| Formula | Space group | Case | Functional | Remark | Result |
|---|---|---|---|---|---|
| Al2GeTe | I-42d | - | HSE06 with independent particles, at long wavelengths | - | long-wavelength birefringence in the independent-particle approximation with HSE06 bands 0.017; n(0) (HSE06, IPA) 3.05 |
| Ba3InN | C2/m | - | r²SCAN | - | thermal-conductivity-weighted median phonon mean free path at 300 K from r2SCAN BTE calculations 11.6 nm; four-phonon (4ph) share of scattering among the phonons responsible for heat transport at 300 K from the Peierls–Boltzmann equation in r2SCAN 11.2 % |
| AuSmAs$_2$ | Pnma | - | r²SCAN | - | λ⟨ω²⟩ (r2SCAN) 60 meV²; logarithmic moment ω$_{log}$ of the Eliashberg spectral function at the r2SCAN level 12.0 meV |
| HgGdCsTe$_3$ | Cmcm | temperature: 300, mass of: Cs, mass: 39.0 | Boltzmann equation in r2SCAN+U, with Cs's mass set to 39 | without scattering by spins | r2SCAN+U Boltzmann-transport lattice thermal conductivity κ$_{lat}$ at 300 K, averaged over x, y and z, with the mass of one element artificially changed 0.69 W/(m·K); largest eigenvalue of the κ$_l$ tensor at 300 K (Peierls–Boltzmann equation, r2SCAN+U, mass of one species rescaled) 1.02 W/(m·K); κ$_{lat}$ along the lowest-conductivity axis (T = 300 K, BTE, r²SCAN+U, mass of one atomic species changed) 0.29 W/(m·K); lattice thermal conductivity anisotropy ratio κ$_{max}$/κ$_{min}$ at 300 K (BTE, r2SCAN+U, one element's mass changed) 3.55; average κ$_L$ without isotope scattering at 300 K (r2SCAN+U BTE, one element's mass changed) 0.69 W/(m·K); κ$_L$ along a at 300 K (r2SCAN+U BTE, one element's mass changed) 1.02 W/(m·K) |
| In$_{12}$SrO$_{19}$ | P6$_3$/mmc | (10-11) facet | r2SCAN+rVV10 | may be polar | specific surface energy 1.7 J/m^2 |
| Pa$_2$NdO$_6$ | P-3m1 | - | HSE | - | formation enthalpy -3.8 eV atom⁻¹ |
| chalcopyrite MgSiAs2 | I-42d | - | r2SCAN, at 300 K with vibrations | - | mean atomic volume at T = 300 K (r²SCAN, lattice vibrations included) 23.55 A^3/atom |
| Sr2Ag12Al5 | R-3m | (0001) surface | r²SCAN | - | specific surface energy 1.0 J/m^2 |